Calculated properties

According to r2SCAN+U, Ce2YbUO6 (space group P21/c) has a volume of 15.5 Å³/atom.

According to AFQMC on cohesion (with the RPA's size correction), AlSbSiO6 (space group P312) has a cohesive energy by AFQMC of 5.55 eV per atom and a share of the cohesive energy that comes from correlation of 39 %.